First-principles data

We ran HSE06 on spinel zinc gallate (Fd-3m) and found that its formation energy per atom is -1.89 eV atom⁻¹.
We ran B3LYP on LiYbW2O8 (P2/c) and found that its formation energy per atom is -2.67 eV atom⁻¹.